r²SCAN+rVV10 run on rocksalt MgO with 1 Ga_Mg and 1 Li_Mg per 16 f.u., lowest arrangement found, stress-free, space group I4/mmm (remark: not checked against measurements) finished: mean bond length of Mg = 2.089 Å, shortest bond of Mg = 2.043 Å, effective coordination number of Mg = 6, largest displacement of Mg from its ideal site = 0.05 Å, mean bond length of Li = 2.157 Å, shortest bond of Li = 2.135 Å